Compound, Symmetry, Case, Theory, Remark, Energy of substitution [eV]
pyrite-type PdN2, Pa-3, "Cr substituting for Pd, 1 in 16", r2SCAN, doubtful, -1.3